Simulation summary

Calculations on Rh on Ti's site in rutile TiO2 (space group P42/mnm) (charge +1, spin 1, about Cs symmetry, nucleus: Ti with 6 O at 1.82 to 2.16 Å, 3.66 Å from the atom with the most spin, mean of 2 alike) with r²SCAN on HSE06 geometries (remark: not checked against measurements) yield a nuclear quadrupole coupling constant C_Q of ⁴⁷Ti of -25.3 MHz.